Calculated properties

Sr6BiAlB6O18 (R-3) | r²SCAN | electron mass m* in the basal (ab) plane: 6.0 m_0 | electron m* (∥ c): 4.6 m_0